We ran r2SCAN+SOC on B substituting for C (next to 1 Mo and 3 Si) in WMoSi3C5 (R3m) (1 in 20) (remark: doubtful: the average over energy may be far from the value at the Fermi level itself, and can even change the other way) and found that its density of states within about 0.4 eV of the Fermi level is 0.321 states/eV per atom. We ran HISS on Hg<sub>2</sub>Nb<sub>3</sub> (I4/mmm) and found that its density of states within about 0.4 eV of the Fermi level is 0.384 states/eV per atom. We ran DFT (PBEsol) on Na substituting for Ca in CaFeO2Cl (C2/m) (1 in 6) (remark: not the ground state; doubtful: the moment doesn't fit the electron count, so bands are partly filled on this k-mesh) and found that its density of states within about 0.4 eV of the Fermi level is 0.459 states/eV per atom, its spin polarisation near the Fermi level is -40.00 %, its net spin moment of the cell is 21.91 μB and its largest spin moment on one atom is 2.943 μB. We ran r2SCAN+D3(BJ) on AsBi<sub>2</sub>La<sub>4</sub>Te (P2/m) and found that its density of states within about 0.4 eV of the Fermi level is 0.338 states/eV per atom.